compound & case & theory & shortest nonbonded distance from adsorbate C to surface H [Å] \\
\hline
RuCp2 adsorbed on hydroxylated MgO(111), with 13.1 bridging OH per nm² & coverage 1.09 per nm², intact & r²SCAN+rVV10 & 2.46 \\